First-principles data

solid C4H11ClGe (SMILES [CH3][Ge]([CH3])([CH3])[CH2]Cl), molecular crystal, space group Pna21, 4 formula units per primitive cell, hypothetical packing copied from the Si analogue; rev-vdW-DF2; ρ 1.517 g/cc; min(a, b, c) 6.313 Å; second-longest unit-cell edge 8.404 Å; longest lattice parameter 13.803 Å; lowest optical phonon frequency ω_opt(Γ) 24 1/cm
solid Co(C12H20P)(acac) (C12H20P has SMILES CC(C)(C)c1ccc(C(C)(C)C)[p-]1), molecular crystal, space group P-1, 2 formula units per primitive cell; rev-vdW-DF2; ρ 1.357 g/cc
Ti-doped tetragonal ZrO2 (P42/nmc) with 6.25% of the cation sites substituted, coherent with the (111) plane of the polar phase at -1% biaxial strain, in its own most stable orientation, one SQS supercell (Zr30Ti2O64); r²SCAN+rVV10; mass density 5.978 g/cc; effective phonon frequency of the polar modes 205 1/cm
Zn-W co-doped wurtzite GaN with 25% Zn and 8.33% W on the cation sites, zero stress, one Ga32Zn12W4N48 special quasirandom structure (SQS); r²SCAN+rVV10; mass density 6.523 g/cc